[r²SCAN+rVV10] Bi2HgF12 (P-1): zz component of the Hg electric-field-gradient tensor in its principal axis system = 9.86 ×10²¹ V/m², ηQ(Hg) = 0.19
[r2SCAN meta-GGA] Zn3Pt2Sr4 (C2/m): zz component of the Pt electric-field-gradient tensor in its principal axis system = 18.2 ×10²¹ V/m², ηQ(Pt) = 0.28
[r²SCAN+rVV10] Pt2Sr3Sb3 (Cmcm): zz component of the Pt electric-field-gradient tensor in its principal axis system = 12.7 ×10²¹ V/m², ηQ(Pt) = 0.24
[r2SCAN meta-GGA] Pt4BaSi12 (Im-3): zz component of the Pt electric-field-gradient tensor in its principal axis system = 5.99 ×10²¹ V/m², ηQ(Pt) = 0.00